Calculated properties

formula	space group	case	method	remark	calculated E_g [eV]	experiment
Rb2TeO2F4	I4/m	-2.25% uniaxial strain along [100]	DFT (PBEsol)	-	3.2	-
SrAg2GeS2Se2	P1	-3% biaxial strain in the (010) plane, other dimensions held	hybrid DFT (HSE06)	-	1.1	-
monoclinic Al3 Pd7	C2/m	-1.6% equibiaxial strain in (010)	hybrid DFT (HSE06)	-	0.0	-
tetragonal Ni1 W8	I4/mmm	keeping the TiW8 lattice	DFT (PBEsol)	-	0.0	-
tetragonal Ca1 O1 Sn1 Sr2	P4/mmm	-	DFT (PBEsol)	-	0.0	-
rock-salt NaF	-	-0.8% equibiaxial strain in (001)	HSE06@PBE	-	8.6	unstrained NaF (Fm-3m): band gap 12.0 eV (298 K, approximate value)
orthorhombic Ge4 Hf1 V6 Zr1	Amm2	keeping the HfZrTi6Ge4 lattice	MS-B86bl	-	0.0	-
orthorhombic Cr1 Cu1 O3 S1 Sr2	Pmmn	↑↓↑↓ spin order	M08-HX	doubtful	5.2	-
tetragonal Au1 Pb1 Zn2	P4/mmm	-	hybrid DFT (HSE06)	-	0.0	-
PdFe	Pm-3m	-	DFT (r2SCAN)	not the ground state	0.0	-
TaPt2S3Se3	Cm	+1.2% biaxial strain in the (100) plane	rev-vdW-DF2	-	0.0	-
TaNb2Se6H3	Cm	Cm order with 33% unlike pairs	B1WC	-	2.3	-